DFT results

Aurivillius-phase SrBi2Ta2O9 (space group Cmc21), In on Sr's site by r2SCAN with HSE06 band edges (remark: this method missed its lab check) => most positive stable charge state 1 e, lowest stable charge state -1 e